With DFT (PBEsol), we obtain for L10 TiRh an energy of formation of -0.74 eV/atom. Experiment gives TiRh (phase not stated) a formation enthalpy of -143 kJ/mol (calorimetry at 1400 K, high-temperature mixing calorimetry).